crystal; system; functional; remark; result
H-passivated Ge(111) (one H per top Ge atom) in which 4.8 H/nm² have been swapped for Cl; reaction H(surface) + 1/2 Cl2(g) → Cl(surface) + 1/2 H2(g), lateral cell area of 1.25 nm²; rev-vdW-DF2//r2SCAN+rVV10; r2SCAN+rVV10 missed its lab check on metals; cumulative average reaction energy up to this coverage, starting from zero -1.56 eV
O/NiSi(010) (coverage 28.3 atoms nm⁻², clean starting surface, Pnma cell with b shortest); reaction H2O(g) → O(surface) + H2(g), lateral cell area of 1.13 nm²; r2SCAN+rVV10; "not checked against measurements; a rebuilt layer, which a real surface needn't reach; r2SCAN+rVV10's magnetism here may be an artefact; the starting surface has a lower form"; cumulative average reaction energy up to this coverage, starting from zero -1.52 eV
initially bare anatase TiO2(001), after replacing 3.1 O per nm² by S; reaction O(surface) + H2S(g) → S(surface) + H2O(g), 1.28 nm² cell; rev-vdW-DF2//r2SCAN+rVV10; "not checked against measurements; the starting surface has a lower form"; average ΔE of reaction over the coverage range from 1.6 per nm² to the present coverage -0.30 eV
initially bare Si(111), with adatoms and rest atoms (2×2), after adsorbing 2.6 F per nm²; reaction F(g) → F(surface), 1.53 nm² cell; r2SCAN+rVV10; "this method missed its lab check on metals; a rebuilt layer, which a real surface needn't reach"; cumulative average reaction energy up to this coverage, starting from zero -5.80 eV